Simulation summary

Calculations on Al4CoGd2Ge2 (I4/mmm, tetragonal) with r2SCAN (remark: doubtful: it includes the strain energy of another functional's geometry) yield a formation energy from the elements of -0.66 eV per atom. Calculations on ZnMgSe2 (Pmc21) with OFR2 (remark: doubtful: it includes the strain energy of another functional's geometry) yield a formation energy from the elements of -1.02 eV per atom. With rVV10, we obtain for C10H6Te2 (P-1) a formation energy from the elements of 0.11 eV per atom. Calculations on Cu3GeO4 (Pc, monoclinic) with PBEsol yield a formation energy from the elements of -0.83 eV per atom. With r²SCAN-L, we obtain for Ir3MoPt4 (I4/mmm, tetragonal) a formation energy from the elements of -0.04 eV per atom. Calculations on Fe3MnNi3Pt (Cm, monoclinic) with N12 (remark: not the ground state; doubtful: it includes the strain energy of another functional's geometry) yield a formation energy from the elements of 0.02 eV per atom. With r2SCAN, we obtain for MgPb2Te4Zn (Pm, monoclinic) a formation energy from the elements of -0.54 eV per atom. Calculations on Co3IrTaTi (R3m, rhombohedral) with r2SCAN yield a formation energy from the elements of -0.32 eV per atom.